DFT results

[vdW-DF-cx] monoclinic Al2In3Sb5 in Cm, No. 8, point defect In(Sb)^{×} (site 3 of 3), simulation box of 30 atoms: computed HOMO-LUMO energy gap ΔEHL = 0.000 eV
[r2SCAN] Sc8GaB18 in C2/m, close pair: DOS within ~0.4 eV of EF = 0.251 states/eV per atom, pairwise interaction energy ΔE_int (positive = repulsive) = 0.040 eV